First-principles data

Crystal & System & Theory & Remark & Result \\
\hline
amorphous Ga-Zn mixed oxide with a molar Ga-to-Zn ratio of 1:1 & Zn atom (bonded to 4 O; 3.74 Å from the defect) at an O vacancy (charge 0; the missing O was bonded to 1 Ga and 3 Zn; nearest metals Zn at 1.5 Å, Zn at 1.6 Å, Zn at 1.9 Å, Ga at 1.9 Å and Zn at 3.7 Å) & r²SCAN & not checked against measurements; a learned potential made the glass; with the core hole its sign may differ & initial-state Zn 1s binding energy relative to the average for zinc in the defect-free film -0.22 eV; change in the atom's initial-state Zn 1s binding energy on introducing the defect 0.19 eV \\
Si(100)-(2×1)-H phase with all dimers doubly occupied as H–Si–Si–H & band of the N-C stretch of CH2 bonded to C and N (mixed with the rock of CH3 bonded to C; the higher in wavenumber of 2 such; one mode per cell) at the reacting site after the step Si-H* + Hf(NEt2)4 → Si-Hf(NEt2)3* + HNEt2, in-plane cell area of 1.2 nm² & rev-vdW-DF2 & the product may have lower forms & harmonic wavenumber 1182 cm⁻¹ \\
HfO$_2$/SiO$_2$ on strained Si$_{0.75}$Ge$_{0.25}$(001) with the in-plane lattice constant of Si & added S atom (bonded to 1 Si at 1.99 Å; 1.6 Å into the amorphous SiO2 from the Si0.75Ge0.25/SiO2 interface at the channel's lower face) at a Si dangling bond (backed by two Ge and one O) with added S (charge 0; spin moment 1 μB; 0.8 Å into the amorphous SiO2 from the Si0.75Ge0.25/SiO2 interface at the channel's lower face) in a stack & PBEsol ΔSCF on HSE06 geometries & atoms' shifts narrowly missed their lab check; one small model of the interface; the alloy is an ordered stand-in; the mean of any spin-split line; includes a move of the unpaired electrons, which photoemission may not show & sulfur 2p3/2 core-electron binding energy (ref. Si$_{0.75}$Ge$_{0.25}$ VBM, single-line experimental calibration) 160.07 eV \\
amorphous phase of In-Ga-Zn-O with 4:2:3 cation stoichiometry & In atom (bonded to 5 O; to 6 O without the defect; 2.16 Å from the defect) at an O vacancy with one H 3.5 Å away (charge -1; as H on metal; the missing O was bonded to 3 In and 1 Zn; the metals nearest to the vacant site are In at 1.9 Å, In at 2.2 Å, In at 2.2 Å, In at 2.4 Å and Zn at 2.9 Å) & HSE06 on r2SCAN geometries & such values missed their lab check, which had only other elements; a learned potential made the glass; it may ionize in a larger cell; metals trap two of the electrons, and in HSE06 such forms are almost never as stable as charge +1 & quadrupole coupling constant C_Q of ¹¹⁵In -367 MHz \\
amorphous phase of In-Ga-Zn-O with 3:1:2 cation stoichiometry & O atom (bonded to 2 In and 1 Ga; to 1 In, 1 Ga and 1 Zn without the defect; 3.27 Å from the defect) at interstitial H (charge -1; as a hydroxyl; nearest metals Ga at 2.3 Å, In at 2.6 Å, In at 2.8 Å, In at 2.8 Å and Ga at 3.0 Å) & r²SCAN & such values missed their lab check; a learned potential made the glass; it may ionize in a larger cell; metals trap two of the electrons, and in HSE06 such forms are almost never as stable as charge +1 & nuclear quadrupole coupling constant C_Q of ¹⁷O 5.32 MHz; asymmetry η$_Q$ of the quadrupole coupling tensor 0.20 \\
gaseous MoF4(NH2) & name: amidotetrafluoromolybdenum & binary-encounter-Bethe (BEB) theory on Hartree-Fock orbitals with an ωB97M-V threshold & not checked against measurements & total EI cross section (10 eV) 0.00235 Å²; total EI cross section (12 eV) 0.0755 Å²; total EI cross section (15 eV) 0.268 Å² \\
Ga_Hf point defect close to the interface of amorphous HfO$_2$ on amorphous InGa$_3$Zn$_2$O$_8$ & 6.1 Å from interface 1 in a-HfO$_2$, coordinated by 7 O & HSE06 & one site in one model; includes a wider rearrangement of the stack; involves a charge at which the stack's own anions bond to each other; this method missed its lab check & thermodynamic transition level ε(+1/-1) relative to the valence band maximum of amorphous HfO$_2$ 1.28 eV; E$_C$ − E$_t$ (+1/-1, a-HfO$_2$) 4.27 eV \\
amorphous In-Zn mixed oxide with a molar In-to-Zn ratio of 1:1 & O atom (bonded to 1 In and 3 Zn; 3.00 Å from the defect) at interstitial H (charge +1; as a hydroxyl; nearest metals In at 2.6 Å, In at 2.6 Å, In at 2.8 Å, Zn at 2.9 Å and Zn at 3.1 Å) & HSE06 on r2SCAN geometries & such values missed their lab check; a learned potential made the glass & nuclear quadrupole coupling constant C_Q of ¹⁷O -1.68 MHz \\